First-principles data

[TPSS] post-perovskite manganese metagermanate, neutral vacant Ge site (VGe), 30-atom cell, from the pure elements (remark: not the ground state; doubtful: it includes the strain energy of another functional's geometry): formation energy = 1.85 eV
[PBEsol] Ba4CaSn3O12 [Im-3m], neutral Ca-on-Sn antisite, 40-atom cell, from the pure elements: formation energy = 2.31 eV
[r2SCAN] Ru5CoAl6 [P4/mmm, No. 123], neutral vacant Ru site (VRu) (site 3 of 3), 24-atom cell, from the pure elements: formation energy = 1.46 eV
[HSE06] Ti3Nb2Al2C3 [R-3m, No. 166], neutral vacant Ti site (VTi) (6-fold site), 40-atom cell, from the pure elements (remark: doubtful: it includes the strain energy of another functional's geometry): formation energy = 7.06 eV
[PBEsol] ordered In0.4Ga0.6As [Cm, No. 8], neutral Ga interstitial (Ga_i), 30-atom cell, from the pure elements: formation energy = 2.13 eV
[PET-OMat-S (machine-learned potential)] Nb2CSe2 [P-3m1], neutral C interstitial, 35-atom cell, from the pure elements (remark: doubtful: it includes the strain energy of another functional's geometry): formation energy = 3.55 eV
[HSE06] Ru2BiO6 [P-31m, No. 162], neutral Bi interstitial (Bi_i), 27-atom cell, from the pure elements (remark: doubtful: it includes the strain energy of another functional's geometry): formation energy = -0.98 eV
[HSE06] Pd2AuAg2In2 [C2/m, No. 12], neutral B interstitial (B_i), 28-atom cell, from the pure elements (remark: doubtful: it includes the strain energy of another functional's geometry): formation energy = 1.54 eV